Simulation summary

Ca5Al2Sb [I4/mcm, No. 140] by DFT-r2SCAN => cell volume per atom 30.6 Å³/atom
HfTiCSe [R3m, No. 160] by DFT-r2SCAN => cell volume per atom 14.7 Å³/atom
ScHf2 [C2/c, No. 15] by DFT-r2SCAN => cell volume per atom 22.8 Å³/atom
ThMn12-type ZrFe12 by DFT-r2SCAN => cell volume per atom 12.8 Å³/atom
Ca2GdSbO6 [Pc, No. 7] by DFT-r2SCAN => cell volume per atom 13.2 Å³/atom
Mg3Cu2AgIn3 [P-62m, No. 189] by DFT-r2SCAN => cell volume per atom 18.8 Å³/atom
Ba2Hf3Se8 [C2/m] by r2SCAN+rVV10 => cell volume per atom 30.3 Å³/atom
Ca2LuSbO6 [C2/m, No. 12] by DFT-r2SCAN => cell volume per atom 13.0 Å³/atom